According to diffusion Monte Carlo on cohesion (with LDA's fixed nodes), monoclinic Rb2K(CO3)F (space group C2, no. 5) has a cohesive energy E_coh from diffusion quantum Monte Carlo of 4.57 eV atom⁻¹.
At the r2SCAN+DMFT at 600 K with a fixed double counting level, half-Heusler MnNiSb (space group F-43m) (double counting: fixed, kelvin: 600) shows a DMFT magnetic-ion character of the band-edge states (lesser of the two edge values, 0 if there is no gap or a broad band defines it) of 0.00 %.
At the r2SCANh level, tetragonal LiCuO (space group I4/mmm, no. 139) shows a net spin moment of 0.00 μB/atom.
At the r2SCAN+rVV10 level, rock-salt SrS shows a density ρ of 3.65 g/cm^3, an E_hull (compound itself excluded from the hull) of -387 meV per atom and a cohesive energy Ec of 5.00 eV atom⁻¹. In the lab, SrS (Fm-3m) shows a density of 3.643 g/cm³ and a cohesive energy of 226 kcal/mol, or 4.9 eV per atom (298 K).
According to r2SCAN meta-GGA, orthorhombic DyNiGe (space group Pnma, no. 62) (remark: 4f levels left out) has a calculated Eg of 0.00 eV.
At the AFQMC on cohesion (with the RPA's size correction) level, sphalerite (ZnS) shows an E_coh (AFQMC) of 3.206 eV atom⁻¹ and a relative correlation contribution to the cohesive energy of 37 %. Experiment gives it a cohesive energy of 609 kJ/mol (zinc blende).
At the r2SCAN+U level, monoclinic FeTi2O2(PO4)2 (space group P21/c, no. 14) shows a density ρ of 3.54 g/cm^3 and an E_hull (compound itself excluded from the hull) of -7 meV per atom.
According to DFT (HSE06), rhombohedral Mg3NiO4 (space group R-3m, no. 166) (start: HSE06) has a bandgap of the HSE06 calculation used as input to G0W0 of 5.19 eV.
At the r2SCAN+U+rVV10 level, triclinic LiV3O6 (space group P1, no. 1) shows a bulk modulus B0 of 165 GPa.
At the r2SCAN meta-GGA level, a (100) slab of α-MoGe2 shows an E_vac − EF of 4.85 eV.
According to r2SCAN meta-GGA, the (111) surface of Fe3Cu (space group Pm-3m) has an E_vac − EF of 4.84 eV.
At the r2SCAN+DMFT at 600 K with a fixed double counting level, tetragonal Hf4NbSn3 (space group I4/mcm, no. 140) shows a DMFT magnetic-ion character of the band-edge states (lesser of the two edge values, 0 if there is no gap or a broad band defines it) of 0.00 %.